Simulation summary

Calculations on a (110) slab of CoNi$_2$ (C2/c, monoclinic) (slab thickness = 10.6 Å) with MEAM (force field) yield a specific surface energy of 2.1 J/m².

Calculations on V5Se3S (Cm) with MACE-MPA-0 (machine-learned potential) yield a heat of formation of -0.7 eV atom⁻¹.

Calculations on Cs$_2$CuAgCrTe$_4$ (Cm, monoclinic) with AM05 yield a net magnetic moment μ of 0.3 μB per atom.

With r²SCAN, we obtain for Mg$_2$CdSc$_6$In$_3$ (C2/m, monoclinic) a Debye temperature from elastic constants of 340.1 K.

Calculations on Mn$_4$FeNi$_3$Ge$_4$ (Imm2, orthorhombic) with GGA-PBEsol yield a heat of formation of -0.2 eV atom⁻¹.

Calculations on $\mathrm{Ta_{Cu}}$ in chalcopyrite copper gallium selenide (1 in every 8 substituted) with GGA-PBEsol (remark: doubtful: the moment doesn't fit the electron count, so bands are partly filled on this k-mesh) yield a net spin magnetic moment per cell of 0.663 μ_B and a largest local magnetic moment (spin contribution) of 0.231 μ_B.

With PBEsol+SOC, we obtain for NpOS (P4/nmm, tetragonal) (remark: doubtful) a DOS near E$_F$ (about ±0.4 eV) of 1.494 states/eV per atom.

With r2SCAN+rVV10, we obtain for $\mathrm{Co_{Cu}}$ in copper(I) dicyanamide (Cmcm, orthorhombic) (1 in every 8 substituted) a net spin magnetic moment per cell of 2 μ_B and a largest local magnetic moment (spin contribution) of 1.689 μ_B.

With MS-B86bl, we obtain for a two-dimensional structure of TaWSe$_4$ (Pmma, orthorhombic) (1L) a DOS near E$_F$ (about ±0.2 eV) of 0.486 states/eV per atom.

With GGA-PBEsol, we obtain for a (010) slab of HgZn$_3$Te$_4$ (Cm, monoclinic) (slab thickness = 4.4 Å) an IP of 5.3 eV.

With GGA-PBEsol, we obtain for SrInAlTe$_4$ (P4/nbm, tetragonal) a heat of formation of -0.8 eV atom⁻¹.

With r²SCAN, we obtain for Fe$_3$Pt$_2$Ni (C2/m, monoclinic) a DOS near E$_F$ (about ±0.2 eV) of 0.575 states/eV per atom, a spin polarization P close to the Fermi level of -48.19 %, a polycrystalline shear modulus in the Voigt-Reuss-Hill approximation of 74.44 GPa, an E$_{VRH}$ of 199.1 GPa, a largest local magnetic moment (spin contribution) of 3.179 μ_B and an isotropic Poisson ratio (VRH) of 0.337.